{"compound": "monoclinic Pb15NiS32", "space_group": "C2", "method": "HSE06", "calculated band gap [eV]": 0.8}
{"compound": "La5Zn3P3O5Br2", "space_group": "P4/nmm", "method": "r2SCAN+rVV10", "calculated band gap [eV]": 0.8}
{"compound": "orthorhombic Cs2PbTe2", "space_group": "Ibam", "method": "HSE06", "calculated band gap [eV]": 2.1}
{"compound": "orthorhombic SrCd2As2", "space_group": "Pnma", "method": "HSE06 with spin-orbit coupling", "calculated band gap [eV]": 0.6}
{"compound": "Ba2SiS4", "space_group": "P21/m", "method": "GW (G0W0@r2SCAN)", "calculated band gap [eV]": 4.9}
{"compound": "monoclinic PbIn15Te8S16", "space_group": "Cm", "method": "HSEsol", "calculated band gap [eV]": 1.5}
{"compound": "hexagonal CaAl12O19", "space_group": "P6_3/mmc", "method": "HSE06", "calculated band gap [eV]": 6.4}
{"compound": "tetragonal SrCu2SiSe4", "space_group": "I-42m", "method": "r2SCAN+rVV10", "calculated band gap [eV]": 0.9}